symmetric Σ5 [001] tilt grain boundary on the (210) plane of CsCl-type RuAl containing Mn in place of Al, number of solute atoms per unit GB area = 2.51 nm⁻² / DFT (PBEsol) / magnetic moment of the Mn solute 2.56 μB